Relaxed structures from a DFT study of the gas-phase protolysis Sc(Me-amd)3 + N2H4 → Sc(Me-amd)2(NH2NH) + HMe-amd; HMe-amd: N,N'-dimethylacetamidine, Me-amd: N,N'-dimethylacetamidinate

They can include metastable forms and fragments. Learned potentials proposed many of the starting structures.

A free molecule (8 C, 21 H, 6 N and 1 Sc atoms, singlet), relaxed in ωB97X-D3(BJ):
36
pbc="F F F"
Sc 0.306 -1.036 0.045
C -3.03 -0.143 0.311
H -3.883 -0.715 -0.103
H -3.287 0.931 0.239
H -2.965 -0.389 1.382
N -1.777 -0.47 -0.323
C -1.54 -0.17 -1.597
C -2.591 0.471 -2.472
H -2.279 0.533 -3.521
H -2.803 1.489 -2.109
H -3.531 -0.097 -2.413
N -0.312 -0.465 -1.998
C 0.161 -0.194 -3.333
H -0.404 -0.741 -4.111
H 0.138 0.881 -3.595
H 1.211 -0.519 -3.409
C 2.738 1.415 0.003
H 2.373 2.452 -0.12
H 3.013 1.05 -0.998
H 3.669 1.456 0.6
N 1.75 0.525 0.564
C 1.192 0.725 1.756
C 1.528 1.889 2.659
H 1.755 1.526 3.673
H 2.381 2.471 2.292
H 0.656 2.556 2.742
N 0.279 -0.177 2.087
C -0.49 -0.057 3.3
H 0.138 -0.07 4.211
H -1.103 0.865 3.337
H -1.181 -0.91 3.376
N 0.779 -2.978 0.116
H 0.814 -3.967 0.312
N 1.808 -2.541 -0.778
H 1.738 -2.938 -1.709
H 2.747 -2.66 -0.414

The reactants' complex (12 C, 31 H, 8 N and 1 Sc atoms, singlet), relaxed in ωB97X-D3(BJ):
52
pbc="F F F"
Sc -0.287 0.437 -0.315
C 0.936 3.1 1.346
H 0.625 4.053 1.814
H 1.585 3.353 0.493
H 1.569 2.554 2.071
N -0.184 2.321 0.868
C -1.051 1.789 1.718
C -1.015 2.052 3.205
H -2.017 1.994 3.648
H -0.387 1.283 3.685
H -0.582 3.034 3.433
N -1.884 0.917 1.161
C -2.775 0.134 1.988
H -3.594 0.74 2.422
H -2.265 -0.38 2.825
H -3.247 -0.644 1.37
C 3.163 0.951 -0.8
H 3.795 0.144 -1.219
H 2.886 1.602 -1.643
H 3.796 1.545 -0.113
N 1.959 0.465 -0.174
C 1.954 -0.472 0.748
C 3.197 -1.131 1.302
H 3.235 -2.184 0.977
H 4.114 -0.63 0.971
H 3.171 -1.132 2.402
N 0.732 -0.833 1.152
C 0.543 -1.87 2.134
H 0.96 -1.611 3.128
H -0.535 -2.043 2.275
H 0.99 -2.84 1.839
C 1.135 -2.183 -2.009
H 2.126 -1.709 -1.954
H 1.087 -2.735 -2.966
H 1.083 -2.926 -1.189
N 0.127 -1.153 -1.898
C -1.165 -1.458 -1.897
C -1.692 -2.839 -2.212
H -1.028 -3.372 -2.905
H -2.7 -2.797 -2.645
H -1.749 -3.43 -1.282
N -1.942 -0.453 -1.515
C -3.378 -0.592 -1.427
H -3.783 0.294 -0.916
H -3.856 -0.651 -2.424
H -3.704 -1.48 -0.853
N 0.499 1.494 -3.266
H 0.006 1.824 -4.088
H 0.434 0.478 -3.215
N -0.128 1.976 -2.077
H 0.351 2.808 -1.753
H -1.108 2.206 -2.218
